DFT results

crystal, symmetry, method, static dielectric constant
KHS, P21/m, DFT (r2SCAN), 6